With r2SCAN, we obtain for an O atom (bonded to 2 In and 1 Ga; to 3 In and 1 Ga without the defect; 3.71 Å from the defect) at interstitial H (charge -1; as a hydroxyl; nearest metals In at 2.5 Å, In at 2.5 Å, In at 2.6 Å, Zn at 2.9 Å and Ga at 3.1 Å) in glassy InGaZnO$_{4}$ (remark: such values missed their lab check; a learned potential made the glass; metals trap two of the electrons, and in HSE06 such forms are almost never as stable as charge +1; includes a lasting rearrangement of the glass) a ¹⁷O quadrupolar coupling constant C_Q of 4.94 MHz and an asymmetry η$_{Q}$ of the quadrupole coupling tensor of 0.76.